First-principles data

lanthanum-doped wurtzite Al0.67Sc0.33N (16.7% of cation sites), (0001) thin film, in-plane biaxial strain +1%, one Al24Sc16La8N48 quasirandom supercell, homogeneous ferroelectric switching along the path through the planar h-BN-like configuration
functional: LDA
remark: not checked against measurements
energy barrier to polarisation reversal, ΔE_b: 177.2 meV per formula unit
energy of the switched state referenced to the as-built state, dopants staying on the same sites: 4.7 meV per formula unit
P_s along c (ΔP/2): 87.8 μC/cm2

gadolinium-doped wurtzite GaN (16.7% of cation sites), 0 GPa, one Ga40Gd8N48 quasirandom supercell, lowest of the unconstrained ferroelectric switching paths found, 48 formula units
functional: LDA
remark: not checked against measurements
energy barrier to polarisation reversal, ΔE_b: 90.8 meV per formula unit

polar orthorhombic (Pca21) Hf0.5Zr0.5O2 with Ga on 6.25% of the cation sites and compensating vacancies on 1.56% of the O sites, (111) film at -1% biaxial strain, one quasi-random Hf15Zr15Ga2O63 cell, uniform polarization reversal with the polar and spacer layers swapping roles
functional: r2SCAN
remark: not checked against measurements
energy barrier to polarisation reversal, ΔE_b: 32.1 meV per formula unit
energy of the switched state referenced to the as-built state, dopants staying on the same sites: 16.0 meV per formula unit
P_s along c (ΔP/2): 41.5 μC/cm2

boron-doped wurtzite AlN (8.33% of cation sites), 0 GPa, one Al44B4N48 quasirandom supercell, spatially uniform +P to −P switching through P6_3/mmc
functional: HSE06 on r²SCAN+rVV10 geometries
remark: not checked against measurements
energy barrier to polarisation reversal, ΔE_b: 271.2 meV per formula unit

wurtzite-type Zn0.67Mg0.33O containing Y at 4.17% of cation sites and charge-balancing cation vacancies at 2.08% of cation sites, 0 GPa, one Zn29Mg16Y2O48 quasirandom supercell, lowest of the unconstrained ferroelectric switching paths found, 48 formula units
functional: PBEsol
remark: not checked against measurements
energy barrier to polarisation reversal, ΔE_b: 32.2 meV per formula unit

ZrO2 (polar orthorhombic Pca2₁) doped with Ca on 3.12% of the cation sublattice and charge-balanced by vacancies on 1.56% of O sites, zero external stress, single Zr31CaO63 SQS cell, concerted ferroelectric switching via tetragonal geometry
functional: r2SCAN
remark: not checked against measurements
energy barrier to polarisation reversal, ΔE_b: 31.0 meV per formula unit
energy of the switched state referenced to the as-built state, dopants staying on the same sites: 13.3 meV per formula unit
P_s along c (ΔP/2): 46.7 μC/cm2

GaN (wurtzite), Mg content 16.7% and Nb content 8.33% of cation sites, 0 GPa, one Ga36Mg8Nb4N48 quasirandom supercell, lowest of the unconstrained ferroelectric switching paths found, 48 formula units
functional: HSE06 on r²SCAN+rVV10 geometries
remark: not checked against measurements
energy barrier to polarisation reversal, ΔE_b: 92.6 meV per formula unit

titanium-doped Hf0.5Zr0.5O2 in the polar Pca2_1 phase, Ti on 6.25% of cation sites, Hf15Zr15Ti2O64 SQS (one configuration), (001) film strained biaxially by 0%, collective polarization reversal with role reversal of polar and spacer layers
functional: PBEsol
remark: not checked against measurements
energy barrier to polarisation reversal, ΔE_b: 55.6 meV per formula unit
energy of the switched state referenced to the as-built state, dopants staying on the same sites: -0.1 meV per formula unit
P_s along c (ΔP/2): 54.2 μC/cm2